compound	symmetry	case	theory	density of states within about 0.2 eV of the Fermi level [states/eV per atom]
tetragonal CaIrSn3	I4mm	(100) slab, film thickness 9.5 Å	WC	0.515